Simulation summary

- monoclinic KAgInF6 (space group C2): r2SCAN shifted to the HSE06 gap threshold energy for direct absorption of 1 per micrometer 2.89 eV, calculated offset of the absorption onset above the band gap 0.05 eV, threshold energy for direct absorption of 10 per micrometer 4.73 eV, α_direct at λ = 589 nm 0.00 per μm, theoretical maximum power conversion efficiency of a 0.5 μm thick solar cell from direct absorption 2.3 %
- tetragonal ZnO (space group I4/m): r2SCAN shifted to the HSE06 gap threshold energy for direct absorption of 1 per micrometer 2.85 eV, calculated offset of the absorption onset above the band gap 0.04 eV, threshold energy for direct absorption of 10 per micrometer 3.51 eV, α_direct at λ = 589 nm 0.00 per μm, theoretical maximum power conversion efficiency of a 0.5 μm thick solar cell from direct absorption 6.2 %
- monoclinic C10H10Cl2Cr2N2O6 (space group P2_1/c): r2SCAN+rVV10 shifted to the HSE06 gap threshold energy for direct absorption of 1 per micrometer 3.94 eV, calculated offset of the absorption onset above the band gap 0.05 eV, threshold energy for direct absorption of 10 per micrometer 4.28 eV, α_direct at λ = 589 nm 0.00 per μm, theoretical maximum power conversion efficiency of a 0.5 μm thick solar cell from direct absorption 0.0 %
- monoclinic KGa(SO4)2 (space group C2/m): r2SCAN shifted to the HSE06 gap threshold energy for direct absorption of 1 per micrometer 7.56 eV, calculated offset of the absorption onset above the band gap 0.78 eV, threshold energy for direct absorption of 10 per micrometer 7.80 eV, α_direct at λ = 589 nm 0.00 per μm, theoretical maximum power conversion efficiency of a 0.5 μm thick solar cell from direct absorption 0.0 %
- KFeCrF6 (space group C2/c): r2SCAN+U shifted to the HSE06 gap threshold energy for direct absorption of 1 per micrometer 4.31 eV, calculated offset of the absorption onset above the band gap 0.76 eV, threshold energy for direct absorption of 10 per micrometer 7.86 eV, α_direct at λ = 589 nm 0.00 per μm, theoretical maximum power conversion efficiency of a 0.5 μm thick solar cell from direct absorption 0.0 %
- monoclinic Mg2CdSe3 (space group Cc): r2SCAN+rVV10 shifted to the HSE06 gap threshold energy for direct absorption of 1 per micrometer 2.92 eV, calculated offset of the absorption onset above the band gap 0.03 eV, threshold energy for direct absorption of 10 per micrometer 3.91 eV, α_direct at λ = 589 nm 0.00 per μm, theoretical maximum power conversion efficiency of a 0.5 μm thick solar cell from direct absorption 5.5 %
- tetragonal ZnAl2GeN4 (space group I-42m): r2SCAN shifted to the HSE06 gap threshold energy for direct absorption of 1 per micrometer 4.25 eV, calculated offset of the absorption onset above the band gap 0.02 eV, threshold energy for direct absorption of 10 per micrometer 5.07 eV, α_direct at λ = 589 nm 0.00 per μm, theoretical maximum power conversion efficiency of a 0.5 μm thick solar cell from direct absorption 0.0 %
- NaAlO2 (space group Pna21): r2SCAN shifted to the HSE06 gap threshold energy for direct absorption of 1 per micrometer 6.38 eV, calculated offset of the absorption onset above the band gap 0.70 eV, threshold energy for direct absorption of 10 per micrometer 6.79 eV, α_direct at λ = 589 nm 0.00 per μm, theoretical maximum power conversion efficiency of a 0.5 μm thick solar cell from direct absorption 0.0 %